When Ta2Nb2WC5 (tantalum niobium tungsten carbide) (space group R-3m) is calculated with GGA-PBEsol, the volume is 10.8 Å³/atom.